hexagonal zirconium tungsten nitride ZrWN2 [No. 174], (10-10) biaxial strain, ε = -1.5% / LAK / theoretical band-gap energy: 0.00 eV
BaPt2Se3 [P41212], on the lattice of BaPt2S3 / HSE06@PBE / theoretical band-gap energy: 1.84 eV
R-phase BiFeO3 / DFT (r2SCAN) / theoretical band-gap energy: 1.94 eV
tetragonal ScSi2NbO8 [No. 119], (110) biaxial strain, ε = -3.6% / DFT-PBEsol / theoretical band-gap energy: 2.95 eV
tetragonal zinc oxide ZnO [No. 123], (001) biaxial strain, ε = -2.4% / hybrid DFT (HSE06) (remark: doubtful: the step to a band edge, which was taken from another method's bands, may not hold here) / theoretical band-gap energy: 1.29 eV; vs experiment: unstrained ZnO (wurtzite, P63mc): band gap = 3.2 eV
beta-SiC, +2% biaxial strain parallel to (111), zero out-of-plane strain / GW (G0W0 from LDA) / theoretical band-gap energy: 2.15 eV; vs experiment: unstrained SiC (cubic, F-43m): band gap = 2.39 eV (300 K)
trigonal intermetallic IrRh [No. 164] / DFT-PBEsol / theoretical band-gap energy: 0.00 eV
Ag2MnV3O8 [R3m] / hybrid DFT (HSE06) (remark: not the ground state) / theoretical band-gap energy: 1.88 eV